{"formula": "lanthanum interstitial in amorphous Ta₃N₅", "case": "charge +3, mean over cells' lowest sites", "xc": "r2SCAN", "remark": "this method missed its lab check; a learned potential made the glass", "distance from La to its nearest atom [Å]": 2.39}
{"formula": "added lanthanum atom in amorphous SiO₂ of normal density made by bond switching", "case": "charge 0, mean over cells' lowest sites", "xc": "r2SCAN", "remark": "this method missed its lab check; the glass is a bond-switching model", "distance from La to its nearest atom [Å]": 2.17}